DFT results

| Compound | Symmetry | Functional | Heat of formation [eV/atom] | expt. |
|---|---|---|---|---|
| BiPbAu | F-43m, no. 216 | MACE-MPA-0 (machine-learned potential) | -0.1 | - |
| SnCdRbKCl6 | R3, no. 146 | DFT-r2SCAN | -1.7 | - |
| WZn3N4 | I-42m, no. 121 | PET-OMat-S (machine-learned potential) | -0.3 | - |
| Rh3V2Nb | P4/mmm, no. 123 | DFT-PBEsol | -0.4 | - |
| Pt3Si | C2/m | DFT-PBEsol | -0.6 | Pt3Si (phase not stated): formation enthalpy -211 kJ/mol, or -0.546 eV/atom (298 K) |
| PbAuAs | R3m, no. 160 | DFT-PBEsol | 0.3 | - |
| Nb4AsP3 | Cm, no. 8 | DFT-PBEsol | -1.0 | - |
| LuAcO2Se | C2/m, no. 12 | DFT-r2SCAN | -3.3 | - |